| crystal | symmetry | case | theory | remark | result |
|---|---|---|---|---|---|
| L12 PtFe₃ | - | - | PW91 | doubtful | average Fermi velocity 3.082 10⁵ m/s |
| CoNiSnSi | #99 | -1.5% biaxial strain in the (001) plane | AM05 | - | average Fermi velocity 3.421 10⁵ m/s; E_strain 2.330 meV atom⁻¹; direction-averaged in-plane stress σ_ip (positive for tension) -1.733 GPa |
| ordered Al₀.₅In₀.₅ | #123 | +4.5% uniaxial strain along [001] | LDA | doubtful | average Fermi velocity 14.00 10⁵ m/s; E_strain 7.445 meV atom⁻¹ |
| gold | #229 | - | PBEsol | - | average Fermi velocity 13.94 10⁵ m/s |
| ScTaMnCo | P4mm | - | PBE | - | average Fermi velocity 2.927 10⁵ m/s; maximum site-projected spin moment 0.406 Bohr magnetons |
| titanium disulfide | #164 | +1.5% biaxial strain in the (0001) plane | LDA | - | average Fermi velocity 3.191 10⁵ m/s; E_strain 4.133 meV atom⁻¹; direction-averaged in-plane stress σ_ip (positive for tension) 2.549 GPa |
| SnGe | P63/mmc | - | r2SCAN | - | average Fermi velocity 9.863 10⁵ m/s |
| infinite-layer SrCuO₂ | - | - | r2SCAN | - | average Fermi velocity 7.075 10⁵ m/s |
| niobium nitride | #225 | - | PW91 | doubtful | average Fermi velocity 8.092 10⁵ m/s |
| ZnPbS₂ | #99 | - | rev-vdW-DF2 | - | average Fermi velocity 4.868 10⁵ m/s |
| AuCu3-type YIn₃ | - | - | PW91 | doubtful | average Fermi velocity 6.701 10⁵ m/s |
| copper(I) fluoride | #194 | - | WC | - | average Fermi velocity 1.522 10⁵ m/s |
| L12 lanthanum tristannide | #221 | - | PBEsol | doubtful | average Fermi velocity 6.288 10⁵ m/s |
| zirconium nitride | #194 | +1.5% biaxial strain in the (0001) plane | optB88-vdW | doubtful | average Fermi velocity 4.537 10⁵ m/s |
| AlSb | Pm-3m | - | PW91 | doubtful | average Fermi velocity 13.31 10⁵ m/s |
| L12 Au₃Ni | #221 | at 8 GPa | PBE | - | average Fermi velocity 4.872 10⁵ m/s |
| V₂CSi | #166 | - | rSCAN | - | average Fermi velocity 2.897 10⁵ m/s |
| GaSn3 | Fm-3m | - | PBE | doubtful | average Fermi velocity 9.229 10⁵ m/s |
| AlVGe₂ | #160 | at 10 GPa | TPSS | - | average Fermi velocity 2.463 10⁵ m/s |
| SnZrGe₂ | #115 | - | RPBE | - | average Fermi velocity 3.493 10⁵ m/s; elastic constant C11 60.58 GPa; elastic constant C12 35.35 GPa; elastic constant C13 41.83 GPa; elastic constant C33 67.12 GPa; elastic constant C44 -1.67 GPa |
| L12 Cu₃Ag | - | -2% biaxial strain in the (001) plane | LDA | doubtful | average Fermi velocity 8.317 10⁵ m/s |
| silver indium oxide | #123 | - | r2SCAN+D3(BJ) | - | average Fermi velocity 2.284 10⁵ m/s |
| NiAs-type nickel(II) sulfide | - | +2% uniaxial strain along [1-100] | PBEsol | doubtful | average Fermi velocity 3.494 10⁵ m/s |
| FeCoAgPb | F-43m | - | WC | - | average Fermi velocity 2.944 10⁵ m/s; maximum site-projected spin moment 2.863 Bohr magnetons |